{"compound": "Mg5Hg3", "space_group": "#193", "method": "rev-vdW-DF2", "density of states within about 0.4 eV of the Fermi level [states/eV per atom]": 0.313}
{"compound": "BP", "system": "neutral B-on-P antisite in a sheet, 32-atom cell", "method": "LDA", "electron affinity [eV]": 5.40}
{"compound": "Pd5CdAs", "space_group": "#123", "system": "Pd_As^{0} defect, calculated in a cell of 28 atoms", "method": "r2SCAN", "density of states within about 0.4 eV of the Fermi level [states/eV per atom]": 0.567}
{"compound": "TiSnSe4", "space_group": "#10", "system": "nanosheet, 2L", "method": "PBE+D3(BJ)", "cleavage energy [J/m²]": 0.43}
{"compound": "CoAl2O4", "space_group": "#227", "system": "v_Co^{0} defect, vs. pure elements, 28 atoms/cell", "method": "PBEsol", "remark": "doubtful", "formation energy [eV]": 2.23}
{"compound": "HfZrO4", "space_group": "#119", "system": "v_Zr^{0} defect, calculated in a cell of 30 atoms", "method": "r2SCAN+D3(BJ)", "net spin moment of the cell [μB]": 4, "largest spin moment on one atom [μB]": 0.670}
{"compound": "ScNbSiGe", "space_group": "#26", "method": "PBEsol", "formation energy [eV per atom]": -0.70}
{"compound": "HfMoSi (001)", "space_group": "#62", "system": "16.3 Å thick film", "method": "PET-MAD-S 1.6 (machine-learned potential)", "surface energy [J/m²]": 2.69}
{"compound": "rock-salt SrSe", "space_group": "Fm-3m", "system": "(110) surface, 6.6 Å film", "method": "LAK", "remark": "doubtful: it includes the strain energy of another functional's geometry", "surface energy [J/m²]": 0.88}
{"compound": "In4As2PSb", "space_group": "#82", "method": "PBEsol", "remark": "doubtful", "shear modulus (Hill average) [GPa]": 24.03, "Young's modulus (Hill average) [GPa]": 62.79, "Poisson's ratio (Hill average)": 0.306, "Vickers hardness (empirical estimate) [GPa]": 3.629, "longitudinal speed of sound in a polycrystal [km/s]": 3.973, "transverse speed of sound in a polycrystal [km/s]": 2.099}
{"compound": "YAl2N3", "space_group": "Cmc21", "system": "(110) surface, 5.0 Å film", "method": "PBEsol", "surface energy [J/m²]": 1.68}
{"compound": "BiSb3S3Te3", "space_group": "Cm", "method": "GLLB-SC", "calculated smallest direct gap [eV]": 0.650}
{"compound": "Nb5Te4", "space_group": "#87", "system": "C_i^{0} defect, calculated in a cell of 27 atoms", "method": "PBEsol", "largest shift of a host atom [Å]": 0.996}
{"compound": "rutile HfO2 (100)", "system": "9.6 Å thick film", "method": "PBE", "remark": "doubtful: it includes the strain energy of another functional's geometry", "surface energy [J/m²]": 1.26}
{"compound": "PdZnAl4", "space_group": "#23", "system": "Ga_Zn defect, biaxial ε_∥ = -1.2% on (100), doping level 1/4", "method": "PET-OMAD-S (machine-learned potential)", "substitution energy [eV]": 0.07}
{"compound": "ZrTiSe4", "space_group": "#10", "system": "nanosheet, 3L", "method": "r2SCAN", "density of states at the Fermi level [states/eV per atom]": 0.082}
{"compound": "3R-CuInO2 (10-10)", "system": "4.8 Å thick film", "method": "PBE", "surface energy [J/m²]": 1.30}
{"compound": "YScTa2O8", "space_group": "#3", "system": "v_O^{0} defect (next to 1 Sc, 1 Ta and 1 Y), vs. pure elements, 24 atoms/cell", "method": "PBEsol", "formation energy [eV]": 6.87}
{"compound": "TiNI", "system": "S substituting for N in a sheet, 1 in 8", "method": "PBEsol", "calculated gap between filled and empty levels [eV]": 0.000}
{"compound": "MoCoSi", "system": "(110) film, about 8 Å thick (on the ordered crystal's own axes)", "method": "AM05", "electron affinity [eV]": 4.69}
{"compound": "Ga2NbSbO8", "space_group": "#8", "system": "Sn_Ga defect (site 2 of 2), sublattice concentration 1/8", "method": "PET-OMat-S (machine-learned potential)", "substitution energy [eV]": 0.72}
{"compound": "scheelite ZrGeO4 (001)", "system": "10.5 Å thick film", "method": "PBE", "ionization energy [eV]": 7.45}
{"compound": "MnCo4Ni3", "space_group": "#115", "system": "Fe_Co defect (site 3 of 3), Fe doping level: 12.5%", "method": "vdW-DF-C09", "density of states within about 0.4 eV of the Fermi level [states/eV per atom]": 1.216, "spin polarisation near the Fermi level [%]": -16.95, "net spin moment of the cell [μB]": 21.95, "largest spin moment on one atom [μB]": 2.707}
{"compound": "BiSbS3", "space_group": "#8", "system": "nanosheet, number of layers: 1", "method": "LAK", "remark": "doubtful", "ionization energy [eV]": 6.52}
{"compound": "Mg3Zn2O5 (100)", "space_group": "#12", "system": "12.8 Å thick film", "method": "LDA", "ionization energy [eV]": 4.31}
{"compound": "AuCuSb", "space_group": "#25", "system": "Au_Cu^{0} defect (12-fold site), calculated in a cell of 24 atoms", "method": "PBE", "density of states within about 0.4 eV of the Fermi level [states/eV per atom]": 0.325}
{"compound": "NbB", "system": "thin film exposing the (001) face, thickness: approx. 8 Å", "method": "PBE", "remark": "doubtful", "density of states within about 0.2 eV of the Fermi level [states/eV per atom]": 0.293}
{"compound": "Zr3TiN4", "space_group": "#221", "system": "v_Ti^{0} defect, vs. pure elements, 32 atoms/cell", "method": "optB88-vdW", "remark": "doubtful: it includes the strain energy of another functional's geometry", "formation energy [eV]": 2.22}
{"compound": "cubic diamond (C)", "system": "(110) surface plane, hydrogen-terminated film, 8.8 Å thick", "method": "LDA", "electron affinity [eV]": 1.16}
{"compound": "Mo4S3Se2Te3", "space_group": "#156", "system": "Re_Mo defect (site 2 of 4), sublattice concentration 1/12", "method": "PBE+D3(BJ)", "lattice constant a [Å]": 3.297, "lattice constant c [Å]": 25.51, "mean distance from the doped site to its 6 nearest neighbours [Å]": 2.605, "change in volume per atom [%]": -0.615}
{"compound": "ScAlO3", "space_group": "#161", "system": "Si_Al defect, sublattice concentration 1/8", "method": "PBE", "substitution energy [eV]": 3.63}
{"compound": "TiTaSi4", "space_group": "#38", "system": "v_Si^{0} defect (site 2 of 4), vs. pure elements, 30 atoms/cell", "method": "PBEsol", "formation energy [eV]": -0.22}